Computed values

Within Boltzmann transport at a constant relaxation time (r2SCAN's bands fitted to HSE06's, with spin-orbit coupling), AgAt [F-43m, #216] is found to have a peak thermoelectric power factor (PF) for electrons at 300 K with a constant relaxation time of 10 fs of 1.0 μW/(cm K²), a doping-optimised n-type power factor along the most favourable axis at 300 K for a 10 fs scattering time of 1.0 μW/(cm K²), a p-type PF_max (300 K, τ = 10 fs) of 5.4 μW/(cm K²), a best-axis power factor S²σ at optimal hole doping at 300 K for a relaxation time of 10 fs of 5.4 μW/(cm K²), a hole m*_cond at p = 10²⁰ cm⁻³ and 300 K of 0.60 m₀ and a S (p-type, 10²⁰ cm⁻³, 300 K, constant τ) of 105 μV/K. Within Boltzmann transport at a constant relaxation time (r2SCAN's bands fitted to HSE06's, with spin-orbit coupling), HfSe [P-6m2, #187] is found to have a peak thermoelectric power factor (PF) for electrons at 300 K with a constant relaxation time of 10 fs of 26.0 μW/(cm K²), a doping-optimised n-type power factor along the most favourable axis at 300 K for a 10 fs scattering time of 30.2 μW/(cm K²), a S (undoped, T = 300 K) of 12 μV/K, an electron conductivity effective mass m*c (n = 10²⁰ cm⁻³, T = 300 K) of 0.37 m₀, a Seebeck coefficient at 300 K and an electron concentration of 10²⁰ cm⁻³ in the constant relaxation time approximation of -104 μV/K and a hole m*_cond at p = 10²⁰ cm⁻³ and 300 K of 0.17 m₀. Within Boltzmann transport at a constant relaxation time (r2SCAN's bands fitted to HSE06's, with spin-orbit coupling), Sn3Ge [P-4] (temperature: 300, bands: hse06, doping: 20) is found to have a peak thermoelectric power factor (PF) for electrons at 300 K with a constant relaxation time of 10 fs of 1.0 μW/(cm K²), a doping-optimised n-type power factor along the most favourable axis at 300 K for a 10 fs scattering time of 1.0 μW/(cm K²), a ratio of the maximum n-type power factor along the best axis to the worst-axis power factor at the same carrier concentration and 300 K of 1.2, a S (p-type, 10²⁰ cm⁻³, 300 K, constant τ) of 121 μV/K, a hole m*_cond at p = 10²⁰ cm⁻³ and 300 K of 0.46 m₀ and a complexity factor (p-type, 10²⁰ carriers/cm³, 300 K) of 3.1.